Simulation summary

1. Y2ScZrSb2 (Immm): r2SCAN+rVV10 DOS at the Fermi level (SOC included) 0.76 per eV per atom
2. K$_{2}$SeS$_{2}$ (Cmc2$_{1}$, orthorhombic): r2SCAN+rVV10 conduction-band density-of-states effective mass 1.1 m0, 300 K effective density of conduction-band states N$_{C}$ 2.8e+19 per cm³, gap to the next-higher conduction band 0.81 eV, valence-band hole effective mass 2.7 m0, effective hole mass for density of states calculations 4.1 m0, valence band effective density of states N$_{v}$ at 300 K 2.1e+20 per cm³
3. La$_{4}$OsPtBr$_{2}$ (P2/m, monoclinic): r2SCAN+rVV10 shortest La–Os distance 2.80 Å, shortest La–Pt distance 2.91 Å, shortest La–Br distance 3.31 Å
4. Cr$_{2}$IrAl$_{2}$B$_{2}$ (Cmmm, orthorhombic): DFT-r2SCAN atomic volume 10.5 A^3/atom
5. Nb$_{2}$Ir$_{2}$GaSb (I$\bar{4}$2d, tetragonal): r2SCAN shifted to the HSE06 gap computed onset–gap separation (E$_{onset}$ − E$_{gap}$) 0.47 eV, absorption threshold for vertical transitions at α = 10 μm⁻¹ 2.07 eV, α at 589 nm (direct transitions only) 13 per μm, theoretical maximum power conversion efficiency of a 0.5 μm thick solar cell from direct absorption 20.6 %
6. ordered Ba$_{0.5}$Sr$_{0.5}$O$_{2}$ (C2/m, monoclinic): DFT-r2SCAN stiffness coefficient c$_{44}$ 31.6 GPa, stiffness coefficient c$_{55}$ 29.2 GPa, stiffness coefficient c$_{66}$ 36.3 GPa, stiffness coefficient c$_{15}$ -7.3 GPa, stiffness coefficient c$_{25}$ 1.7 GPa, stiffness coefficient c$_{35}$ 11.7 GPa
7. VS$_{4}$At (P$\bar{1}$, triclinic): r2SCAN+rVV10 mean V Bader volume 8.7 Å^3, mean S Bader volume 25.1 Å^3, mean At Bader volume 46.0 Å^3
8. MgCr2O2(PO4)2 (P-1): r2SCAN+U K/μ 1.41, speed of longitudinal sound waves 8.09 km/s, transverse sound velocity 4.88 km/s, average sound velocity 5.40 km/s, Debye characteristic temperature 727 K, minimum lattice thermal conductivity κ$_{min}$ 2.0 W/(m K)
9. ScZr$_{2}$Cu (Immm, orthorhombic): DFT-r2SCAN volume-normalized absorption cross section of a small nanosphere in water (400–700 nm) 16 μm²/μm³, volume-normalized absorption cross section of a small nanosphere in water (700–1350 nm) 4.6 μm²/μm³
10. Mg$_{6}$NiRh$_{5}$ (Immm, orthorhombic): DFT-r2SCAN mean Mg Bader volume 5.2 Å^3, mean Ni Bader volume 19.8 Å^3, mean Rh Bader volume 24.9 Å^3
11. NaP$_{15}$ (P$\bar{1}$, triclinic): r2SCAN+rVV10 mean Na Bader volume 10.4 Å^3, mean P Bader volume 22.2 Å^3
12. Ca$_{2}$AlSi (Amm2, orthorhombic): DFT-r2SCAN stiffness coefficient c$_{44}$ 27.5 GPa, stiffness coefficient c$_{55}$ 38.9 GPa, stiffness coefficient c$_{66}$ 44.2 GPa